| formula | system | functional | remark | result |
|---|---|---|---|---|
| amorphous SiO2 surface bearing 4.1 OH groups per nm² | 3-hexyne adsorbed, 1.45 nm² supercell | transition-state theory on rev-vdW-DF2//r2SCAN+rVV10 | not checked against measurements; one patch of a glass that a learned potential made; the slab has a lower form | molecular desorption activation energy from the local Arrhenius slope at 250 °C 0.71 eV; log10[k_des,mol (s⁻¹)] at 150 °C 7.9; log10[k_des,mol (s⁻¹)] at 250 °C 9.6; log10[k_des,mol (s⁻¹)] at 350 °C 10.7; log10[k_des,mol (s⁻¹)] at 450 °C 11.4 |
| amorphous Si3N4 with surface densities of 4.3 NH2 and 4.3 NH per nm² | RuO4 adsorbed on a full inhibitor layer of octylphosphonic acid (bound by OctPO3H2 + NH2* → PC8H18O3* + NH3; 4.3 per nm²), less one molecule per cell,, 1.16 nm² supercell | transition-state theory on HSE06-D3(BJ)//r2SCAN+rVV10 | not checked against measurements; one patch of a glass that a learned potential made; the reference layer relaxed to a lower form; the slab has a lower form; with estimated vibrations | molecular desorption activation energy from the local Arrhenius slope at 250 °C 0.26 eV; log10[k_des,mol (s⁻¹)] at 150 °C 12.3; log10[k_des,mol (s⁻¹)] at 250 °C 12.9 |